## a-In-Ga-O (cation ratio In:Ga = 1:1), Ga atom (bonded to 4 O at 1.83 to 1.89 Å), defect-free, quenched sample 7
r2SCAN results
remark: such values missed their lab check; a learned potential made the glass
quadrupole interaction constant C_Q of the ⁷¹Ga nucleus: 14.3 MHz
electric-field-gradient (EFG) asymmetry η: 0.48

## a-Ga-Zn-O (cation ratio Ga:Zn = 5:1), Ga atom (bonded to 4 O; 2.44 Å from the defect) at interstitial H (charge +1; as a hydroxyl; nearest metals Ga at 2.4 Å, Ga at 2.4 Å, Ga at 2.5 Å, Ga at 2.9 Å and Zn at 3.1 Å)
r2SCAN results
remark: such values missed their lab check; a learned potential made the glass
quadrupole interaction constant C_Q of the ⁷¹Ga nucleus: -36.1 MHz
electric-field-gradient (EFG) asymmetry η: 0.89

## melt-quenched amorphous InGaZnO$_{4}$ (quench rate 3 K/ps), Ga atom (bonded to 5 O at 1.85 to 2.03 Å) (the higher in coupling of 2 such), defect-free, quenched sample 6
HSE06 on r2SCAN geometries results
remark: such values missed their lab check; a learned potential made the glass; the sign means little, as η is near 1
quadrupole interaction constant C_Q of the ⁷¹Ga nucleus: -16.8 MHz

## non-crystalline In–Ga–Zn oxide with [In]:[Ga]:[Zn] = 1:4:1, Ga atom (bonded to 4 O; 3.13 Å from the defect) at interstitial H (charge -1; as H on metal; nearest metals Ga at 1.7 Å, Zn at 1.9 Å, Zn at 2.6 Å, Ga at 3.1 Å and Ga at 3.3 Å)
LAK on r2SCAN geometries results
remark: such values missed their lab check; a learned potential made the glass; usually not the lowest form at this charge
quadrupole interaction constant C_Q of the ⁷¹Ga nucleus: -15.0 MHz

## a-In-Ga-O (cation ratio In:Ga = 1:5), Ga atom (bonded to 4 O; to 5 O without the defect; 2.90 Å from the defect) at interstitial H (charge -1; as H on metal; nearest metals In at 1.7 Å, Ga at 2.3 Å, Ga at 2.7 Å, Ga at 2.9 Å and Ga at 3.0 Å)
HSE06 on r2SCAN geometries results
remark: such values missed their lab check; a learned potential made the glass; usually not the lowest form at this charge; includes a lasting rearrangement of the glass
quadrupole interaction constant C_Q of the ⁷¹Ga nucleus: -17.2 MHz

## a-In-Ga-O (cation ratio In:Ga = 1:2), Ga atom (bonded to 4 O; 3.48 Å from the defect) at an O vacancy (charge +2; the missing O was bonded to 1 In and 3 Ga; nearest metals Ga at 1.8 Å, Ga at 2.3 Å, In at 2.8 Å, Ga at 3.2 Å and Ga at 3.5 Å)
r2SCAN results
remark: such values missed their lab check; a learned potential made the glass
quadrupole interaction constant C_Q of the ⁷¹Ga nucleus: -12.7 MHz
electric-field-gradient (EFG) asymmetry η: 0.27

## amorphous In-Ga oxide (In:Ga = 2:1), Ga atom (with a share of the trapped electrons; neighbours O at 1.88, 1.91, 1.95 and 2.11 Å; nearest metal Ga at 2.49 Å; 2.09 Å from the defect) at an O vacancy holding one H (charge -1; as H on metal; the missing O was bonded to 2 In and 2 Ga; nearest metals In at 1.9 Å, Ga at 2.1 Å, In at 2.2 Å, Ga at 2.3 Å and Ga at 3.4 Å)
LAK on r2SCAN geometries results
remark: such values missed their lab check; a learned potential made the glass; it may ionize in a larger cell; metals trap two of the electrons, and in HSE06 such forms are almost never as stable as charge +1; includes a lasting rearrangement of the glass
quadrupole interaction constant C_Q of the ⁷¹Ga nucleus: -17.9 MHz
electric-field-gradient (EFG) asymmetry η: 0.65

## non-crystalline In–Ga–Zn oxide with [In]:[Ga]:[Zn] = 1:2:1, Ga atom (bonded to 4 O; 2.78 Å from the defect) at an O vacancy holding two H (charge +2; as one H on metal and a hydroxyl; the missing O was bonded to 2 Ga and 1 Zn; nearest metals Ga at 1.6 Å, Zn at 2.7 Å, Ga at 2.8 Å, Ga at 2.8 Å and Ga at 3.1 Å)
r2SCAN results
remark: such values missed their lab check; a learned potential made the glass
quadrupole interaction constant C_Q of the ⁷¹Ga nucleus: -10.0 MHz
electric-field-gradient (EFG) asymmetry η: 0.85

## amorphous Ga$_{2}$O$_{3}$, Ga atom (with a share of the trapped electrons; neighbours O at 1.90, 1.90 and 1.91 Å; nearest metal Ga at 2.41 Å; 1.65 Å from the defect) at an O vacancy holding one H (charge -1; as H on metal; the missing O was bonded to 3 Ga; nearest metals Ga at 1.7 Å, Ga at 1.7 Å, Ga at 2.0 Å, Ga at 3.3 Å and Ga at 3.3 Å)
LAK on r2SCAN geometries results
remark: such values missed their lab check; a learned potential made the glass; metals trap two of the electrons
quadrupole interaction constant C_Q of the ⁷¹Ga nucleus: -28.2 MHz
electric-field-gradient (EFG) asymmetry η: 0.61

## a-Ga-Zn-O (cation ratio Ga:Zn = 2:1), Ga atom (bonded to 4 O; 3.44 Å from the defect) at an O vacancy holding two H (charge +2; as one H on metal and a hydroxyl; the missing O was bonded to 2 Ga and 2 Zn; nearest metals Ga at 1.7 Å, Ga at 2.3 Å, Zn at 2.4 Å, Zn at 2.5 Å and Ga at 3.5 Å)
HSE06 on r2SCAN geometries results
remark: such values missed their lab check; a learned potential made the glass
quadrupole interaction constant C_Q of the ⁷¹Ga nucleus: 23.2 MHz

## amorphous Ga-Zn oxide (Ga:Zn = 1:1), Ga atom (bonded to 4 O; 3.78 Å from the defect) at an O vacancy with one H 2.2 Å away (charge -1; as H on metal; the missing O was bonded to 2 Ga and 2 Zn; the metals nearest to the vacant site are Ga at 1.4 Å, Ga at 1.6 Å, Zn at 2.1 Å, Zn at 2.6 Å and Zn at 2.7 Å)
LAK on r2SCAN geometries results
remark: such values missed their lab check; a learned potential made the glass; metals trap two of the electrons
quadrupole interaction constant C_Q of the ⁷¹Ga nucleus: 13.7 MHz

## non-crystalline In–Ga–Zn oxide with [In]:[Ga]:[Zn] = 3:2:1, Ga atom (bonded to 5 O at 1.84 to 2.19 Å), defect-free, quenched sample 6
HSE06 on r2SCAN geometries results
remark: such values missed their lab check; a learned potential made the glass
quadrupole interaction constant C_Q of the ⁷¹Ga nucleus: -24.9 MHz

## amorphous In-Ga-Zn oxide (In:Ga:Zn = 2:3:1), Ga atom (bonded to 5 O; to 6 O without the defect; 2.51 Å from the defect) at an O vacancy holding two H (charge +2; as one H on metal and a hydroxyl; the missing O was bonded to 1 In and 2 Ga; nearest metals Ga at 1.9 Å, In at 2.1 Å, Ga at 2.5 Å, In at 3.1 Å and Ga at 3.5 Å)
HSE06 on r2SCAN geometries results
remark: such values missed their lab check; a learned potential made the glass; the sign means little, as η is near 1
quadrupole interaction constant C_Q of the ⁷¹Ga nucleus: 23.5 MHz

## a-Ga-Zn-O (cation ratio Ga:Zn = 1:2), Ga atom (bonded to 4 O at 1.81 to 1.86 Å), defect-free, quenched sample 3
r2SCAN results
remark: such values missed their lab check; a learned potential made the glass
quadrupole interaction constant C_Q of the ⁷¹Ga nucleus: -13.4 MHz
electric-field-gradient (EFG) asymmetry η: 0.87

## non-crystalline In–Ga–Zn oxide with [In]:[Ga]:[Zn] = 2:1:3, Ga atom (bonded to 4 O at 1.82 to 1.87 Å), defect-free, quenched sample 5
r2SCAN results
remark: such values missed their lab check; a learned potential made the glass
quadrupole interaction constant C_Q of the ⁷¹Ga nucleus: -16.6 MHz
electric-field-gradient (EFG) asymmetry η: 0.71